DFT results

Ba3Pt4Sb4 [Immm] was studied in r²SCAN+rVV10, where its magnetic moment equals 0.00 μB per atom.
AgCuAl₂Se₄ [I4̄] was studied in r2SCAN, where its magnetic moment equals 0.00 μB per atom.
ScNb₂Al₄ [I4/mmm] was studied in PBEsol, where its magnetic moment equals 0.00 μB per atom.
Within r²SCAN+U, ZnMnTeO₆ [P3̄1c] is found to have a magnetic moment of 0.00 μB per atom.
Within r2SCAN, La₄ThN₄ [R3̄m] (remark: the magnetic order is undecided) is found to have a magnetic moment of 0.10 μB per atom.
ScZrFe₄ [F4̄3m] was studied in r2SCAN, where its magnetic moment equals 1.16 μB per atom.
Within HSEsol, Zn₈AlSi₇Sb₁₆ [I4̄] is found to have a magnetic moment of 0.00 μB per atom.
Cd2GeO4 [Pnma] was studied in r²SCAN+rVV10, where its magnetic moment equals 0.00 μB per atom.